GGA-PBEsol gives monoclinic NaLi2TaSSe3 (space group Cm) (remark: doubtful) a hole mass (harmonic mean over directions) of 2.234 m_e.